SnGe7C2 in I-4m2, neutral Ge vacancy (site 2 of 4), 50-atom cell, from the pure elements
functional: DFT (r2SCAN)
E_f: 0.4 eV